Within r2SCAN, an O atom (bonded to 2 In, 1 Ga and 1 Zn; to 1 In, 1 Ga and 1 Zn without the defect; 2.45 Å from the defect) at an O vacancy (charge +2; the missing O was bonded to 3 In and 1 Zn; nearest metals In at 2.2 Å, In at 2.4 Å, Zn at 2.5 Å, In at 2.5 Å and Zn at 3.1 Å) in glassy InGaZnO4 (remark: not checked against measurements; a learned potential made the glass; without the cell's charged background, about 0.2 eV higher per unit of positive charge; with the core hole its sign may differ) is found to have an initial-state O 1s core-level binding energy shift relative to the O average in the defect-free film of 0.95 eV and an initial-state oxygen 1s core-electron binding energy minus that of the same atom without the defect of 0.90 eV.